Simulation summary

| compound | symmetry | system | theory | remark | result |
|---|---|---|---|---|---|
| trigonal Pb₃TiSn₂O₉ (lead titanium tin oxide) | P3m1 | neutral V_Pb center (site 1 of 3), simulation box of 30 atoms | PBEsol | doubtful: the cell isn't fully relaxed | net spin moment of the cell 1.739 μB; largest spin moment on one atom 0.128 μB |
| Ruddlesden-Popper O₄Sr₂Ti | - | (100) slab, 5.8 Å thick layer | MS-B86bl | doubtful: it includes the strain energy of another functional's geometry | surface energy 1.0 J/m2 |
| tetragonal BaAu₂InBi intermetallic | I4̄m2 | Ga_In center, site fraction 1/5 | HSE06 | - | density of states within about 0.4 eV of the Fermi level 0.402 states/eV per atom |
| rhombohedral SrIr₂CuGa₄ intermetallic | R3̄m | (112̄0) slab, 6.3 Å thick layer | PET-OMat-S (machine-learned potential) | - | surface energy 0.9 J/m2 |